First-principles data

According to r2SCAN+SOC, Sc3CoAl3Sn2 (space group P31m, no. 157) has a DOS within ~0.4 eV of E_F of 0.419 states/eV per atom. According to BEEF-vdW, Ca2TiPt3Si4 (space group P-4m2, no. 115) has a DOS within ~0.4 eV of E_F of 0.487 states/eV per atom. According to HSE06 hybrid DFT, Ti4CrCN4 (space group C2/m, no. 12) (remark: not the ground state) has a DOS within ~0.4 eV of E_F of 0.259 states/eV per atom, a spin polarisation of the electronic states near the Fermi level of -3.79 % and a maximum local spin moment of 2.450 μ_B. According to HSE06 hybrid DFT, a neutral Rh vacancy defect in RhPd3Ge4 (space group Pm, no. 6) (32-atom supercell) has a DOS within ~0.4 eV of E_F of 0.219 states/eV per atom. At the DFT (PBEsol) level, a neutral Ag vacancy defect (site 2 of 2) in AuAg3 (space group I4/mmm, no. 139) (32-atom supercell) (remark: doubtful) shows a DOS within ~0.4 eV of E_F of 0.267 states/eV per atom. According to r2SCAN+SOC, an Al substitutional on Si (next to 6 Sc and 3 Zr) in ScZrSi (space group P31m, no. 157) (1/18 substitution) has a DOS within ~0.4 eV of E_F of 0.988 states/eV per atom. At the DFT (PBEsol) level, a neutral Si vacancy defect (site 6 of 7) in Ti3WGeSi7 (space group P2, no. 3) (36-atom supercell) shows a DOS within ~0.4 eV of E_F of 0.390 states/eV per atom. At the DFT (PBEsol) level, Pb substituting for Ge (site 3 of 4) in GeSiC (space group P1) (1 in 8) shows a DOS within ~0.4 eV of E_F of 0.186 states/eV per atom.